Crystal & Case & Functional & Remark & Change in calcium 2p binding energy from its perfect-crystal value [eV] \\
\hline
cubic CaF$_{2}$ & vacancy on the fluorine sublattice complexed with the hydrogen interstitial, charge 0, atom: Ca with 1 H at 2.35 Å and 7 F at 2.35 to 2.36 Å, 2.4 Å from the defect & HSE06 ΔSCF on r2SCAN geometries & such values missed their lab check, which had only other elements; the H fills the vacancy & -0.28 \\